Calculated properties

- BaSnTeO6 in P-31c: DFT (r2SCAN) electrons per atom (filled shells, Ba 5p) 5.9, band centre from the valence band top (filled shells, Ba 5p) -9.73 eV, electrons per atom (filled shells, Sn 5s) 0.7, band centre from the valence band top (filled shells, Sn 5s) -5.82 eV, electrons per atom (filled shells, Sn 5p) 0.9, band centre from the valence band top (filled shells, Sn 5p) -3.31 eV
- Ta2GeB in P63/mmc, hexagonal: DFT (r2SCAN) electrons per atom (filled shells, B 2p) 2.6, band centre from the Fermi level (filled shells, B 2p) -3.42 eV
- SrGa4Al3 in P4/mmm, tetragonal: DFT (r2SCAN) electrons per atom (filled shells, Ga 4s) 1.1, band centre from the Fermi level (filled shells, Ga 4s) -6.33 eV, electrons per atom (filled shells, Ga 4p) 2.1, band centre from the Fermi level (filled shells, Ga 4p) -3.45 eV, electrons per atom (filled shells, Al 3p) 2.2, band centre from the Fermi level (filled shells, Al 3p) -3.59 eV
- Y3PdSn2 in Pnma: DFT (r2SCAN) electrons per atom (filled shells, Y 4d) 1.9, band centre from the Fermi level (filled shells, Y 4d) -2.03 eV, electrons per atom (filled shells, Pd 4d) 9.3, band centre from the Fermi level (filled shells, Pd 4d) -3.61 eV, electrons per atom (filled shells, Sn 5s) 1.3, band centre from the Fermi level (filled shells, Sn 5s) -7.68 eV
- Pd14AlSn in P4/mmm: DFT (r2SCAN) electrons per atom (filled shells, Pd 4d) 9.3, band centre from the Fermi level (filled shells, Pd 4d) -2.59 eV, electrons per atom (filled shells, Al 3p) 1.9, band centre from the Fermi level (filled shells, Al 3p) -3.90 eV, electrons per atom (filled shells, Sn 5s) 1.3, band centre from the Fermi level (filled shells, Sn 5s) -8.33 eV
- Ba3Zn2Sb4 in C2/m, monoclinic: r2SCAN+rVV10 electrons per atom (filled shells, Sb 5p) 4.5, band centre from the Fermi level (filled shells, Sb 5p) -2.10 eV
- Y4Al2S in C2/m, monoclinic: DFT (r2SCAN) electrons per atom (filled shells, Y 4d) 2.0, band centre from the Fermi level (filled shells, Y 4d) -1.75 eV, electrons per atom (filled shells, Al 3p) 2.4, band centre from the Fermi level (filled shells, Al 3p) -1.62 eV, electrons per atom (filled shells, S 3p) 4.5, band centre from the Fermi level (filled shells, S 3p) -5.01 eV
- Nb3W2Mo3 in Immm, orthorhombic: DFT (r2SCAN) electrons per atom (filled shells, Nb 4d) 4.2, band centre from the Fermi level (filled shells, Nb 4d) -2.21 eV, electrons per atom (filled shells, W 5d) 4.9, band centre from the Fermi level (filled shells, W 5d) -2.45 eV, electrons per atom (filled shells, Mo 4d) 5.2, band centre from the Fermi level (filled shells, Mo 4d) -2.38 eV
- La5As4N in I4, tetragonal: r2SCAN+rVV10 electrons per atom (filled shells, As 4p) 3.8, band centre from the valence band top (filled shells, As 4p) -1.47 eV, electrons per atom (filled shells, N 2p) 4.0, band centre from the valence band top (filled shells, N 2p) -1.66 eV
- ScRuSn in I4/mmm, tetragonal: DFT (r2SCAN) electrons per atom (filled shells, Sn 5p) 3.0, band centre from the Fermi level (filled shells, Sn 5p) -2.59 eV
- CaCoGa in P4/nmm, tetragonal: DFT (r2SCAN) electrons per atom (filled shells, Co 3d) 7.9, band centre from the Fermi level (filled shells, Co 3d) -2.18 eV, electrons per atom (filled shells, Ga 4s) 1.5, band centre from the Fermi level (filled shells, Ga 4s) -6.55 eV, electrons per atom (filled shells, Ga 4p) 3.0, band centre from the Fermi level (filled shells, Ga 4p) -2.23 eV
- Ba2SnS4 in P21/m: r2SCAN+rVV10 electrons per atom (filled shells, Ba 5p) 6.0, band centre from the valence band top (filled shells, Ba 5p) -12.15 eV, electrons per atom (filled shells, Sn 5s) 1.1, band centre from the valence band top (filled shells, Sn 5s) -8.35 eV, electrons per atom (filled shells, Sn 5p) 2.1, electrons per atom (filled shells, S 3p) 5.0
- Ca4ZnTa3N8 in R-3m, rhombohedral: DFT (r2SCAN) electrons per atom (filled shells, Zn 3d) 10, band centre from the Fermi level (filled shells, Zn 3d) -6.99 eV, electrons per atom (filled shells, Ta 5d) 2.8, band centre from the Fermi level (filled shells, Ta 5d) -4.84 eV, electrons per atom (filled shells, N 2p) 4.5, band centre from the Fermi level (filled shells, N 2p) -4.02 eV
- anti-CdI2-type silver subfluoride: DFT (r2SCAN) electrons per atom (filled shells, Ag 4d) 9.9, band centre from the Fermi level (filled shells, Ag 4d) -3.91 eV, electrons per atom (filled shells, F 2p) 5.7, band centre from the Fermi level (filled shells, F 2p) -5.01 eV
- IrCuAl2 in Cmme: DFT (r2SCAN) electrons per atom (filled shells, Ir 5d) 8.2, band centre from the Fermi level (filled shells, Ir 5d) -4.02 eV, electrons per atom (filled shells, Cu 3d) 9.7, band centre from the Fermi level (filled shells, Cu 3d) -4.17 eV, electrons per atom (filled shells, Al 3p) 2.3, band centre from the Fermi level (filled shells, Al 3p) -5.23 eV
- PbFe(SeO4)2 in C2/m, monoclinic: r2SCAN+U electrons per atom (filled shells, Se 4p) 1.4, band centre from the valence band top (filled shells, Se 4p) -7.31 eV, electrons per atom (filled shells, O 2p) 4.9, band centre from the valence band top (filled shells, O 2p) -4.25 eV
- La3PdAl3Ge2 in P-62m, hexagonal: DFT (r2SCAN) electrons per atom (filled shells, La 5d) 2.2, band centre from the Fermi level (filled shells, La 5d) -2.37 eV, electrons per atom (filled shells, La 4f) 0.2, band centre from the Fermi level (filled shells, La 4f) -1.82 eV, electrons per atom (filled shells, Pd 4d) 9.2, band centre from the Fermi level (filled shells, Pd 4d) -3.74 eV
- TeSeBr in Cmcm: r2SCAN+rVV10 electrons per atom (filled shells, Te 5s) 2.0, band centre from the Fermi level (filled shells, Te 5s) -11.39 eV, electrons per atom (filled shells, Te 5p) 3.4, electrons per atom (filled shells, Se 4p) 4.3, band centre from the Fermi level (filled shells, Se 4p) -3.18 eV, electrons per atom (filled shells, Br 4p) 5.3
- Y5AuZn4 in P4/mmm, tetragonal: DFT (r2SCAN) electrons per atom (filled shells, Y 4d) 2.4, band centre from the Fermi level (filled shells, Y 4d) -1.88 eV, electrons per atom (filled shells, Au 5d) 9.6, band centre from the Fermi level (filled shells, Au 5d) -5.14 eV, electrons per atom (filled shells, Zn 3d) 9.9, band centre from the Fermi level (filled shells, Zn 3d) -7.20 eV
- BaMg2InGa in I4mm: DFT (r2SCAN) electrons per atom (filled shells, Ba 5p) 6.0, band centre from the Fermi level (filled shells, Ba 5p) -13.61 eV, electrons per atom (filled shells, In 5s) 1.5, band centre from the Fermi level (filled shells, In 5s) -5.42 eV, electrons per atom (filled shells, In 5p) 3.2, band centre from the Fermi level (filled shells, In 5p) -1.57 eV
- C13H16ClCuN3O3 in P-1, triclinic: r2SCAN+rVV10 electrons per atom (filled shells, C 2p) 2.7, band centre from the valence band top (filled shells, C 2p) -5.17 eV, electrons per atom (filled shells, O 2p) 4.8, band centre from the valence band top (filled shells, O 2p) -3.80 eV, electrons per atom (filled shells, Cl 3p) 5.7, band centre from the valence band top (filled shells, Cl 3p) -1.45 eV
- Zr2RhIr3Si4 in P-4m2: DFT (r2SCAN) electrons per atom (filled shells, Zr 4d) 2.9, band centre from the Fermi level (filled shells, Zr 4d) -2.47 eV, electrons per atom (filled shells, Rh 4d) 8.4, band centre from the Fermi level (filled shells, Rh 4d) -3.45 eV, electrons per atom (filled shells, Ir 5d) 8.1, band centre from the Fermi level (filled shells, Ir 5d) -3.81 eV
- Ce3NiPt2Pb2Sn in Amm2, orthorhombic: DFT (r2SCAN) electrons per atom (filled shells, Sn 5s) 1.4, band centre from the Fermi level (filled shells, Sn 5s) -7.67 eV, electrons per atom (filled shells, Sn 5p) 2.7, band centre from the Fermi level (filled shells, Sn 5p) -2.95 eV
- CsGeVCl6 in P312, trigonal: r2SCAN+U+rVV10 electrons per atom (filled shells, Cs 5p) 6.0, band centre from the valence band top (filled shells, Cs 5p) -7.53 eV, electrons per atom (filled shells, Ge 4s) 1.9, band centre from the valence band top (filled shells, Ge 4s) -5.92 eV, electrons per atom (filled shells, Ge 4p) 1.5, electrons per atom (filled shells, V 3d) 3.4